Computed values

Within perturbation theory (r²SCAN), As2Te2Se (No. 166) (temperature: 900, bands: hse06, carriers: holes, doping: 19) is found to have a high-frequency dielectric constant ε∞ used in the AMSET calculation of 32.9. HfH2S (No. 164) (temperature: 600, bands: hse06, carriers: electrons, doping: 19) was studied in perturbation theory (r²SCAN), where its high-frequency dielectric constant ε∞ used in the AMSET calculation equals 9.6. Within perturbation theory (r²SCAN), clinoenstatite-type magnesium metagermanate is found to have a high-frequency dielectric constant ε∞ used in the AMSET calculation of 3.2. Zn3BeS4 (No. 121) (temperature: 600, bands: hse06, carriers: electrons, doping: 19) was studied in perturbation theory (r²SCAN), where its high-frequency dielectric constant ε∞ used in the AMSET calculation equals 5.3. Ga4SnSe7 (Pc) was studied in perturbation theory (r²SCAN), where its high-frequency dielectric constant ε∞ used in the AMSET calculation equals 6.8. CdInAsS (R3m) was studied in perturbation theory (r²SCAN), where its high-frequency dielectric constant ε∞ used in the AMSET calculation equals 8.5. Within perturbation theory (r²SCAN), K2HgSnSe4 (I-42m) is found to have a high-frequency dielectric constant ε∞ used in the AMSET calculation of 5.7. Within perturbation theory (r²SCAN), MgZn4Te5 (I-4) (temperature: 600, bands: hse06, carriers: electrons, doping: 19) is found to have a high-frequency dielectric constant ε∞ used in the AMSET calculation of 7.1. SrCaSn (No. 62) (temperature: 300, bands: hse06, carriers: electrons, doping: 19) was studied in perturbation theory (r²SCAN), where its high-frequency dielectric constant ε∞ used in the AMSET calculation equals 13.1. Ag2InGaSe4 (I-4) was studied in perturbation theory (r²SCAN), where its high-frequency dielectric constant ε∞ used in the AMSET calculation equals 8.0. Within perturbation theory (r²SCAN), 1T-hafnium(IV) sulfide (No. 164) is found to have a high-frequency dielectric constant ε∞ used in the AMSET calculation of 7.5. Cd2ZnTe2S (No. 36) was studied in perturbation theory (r²SCAN), where its high-frequency dielectric constant ε∞ used in the AMSET calculation equals 6.9.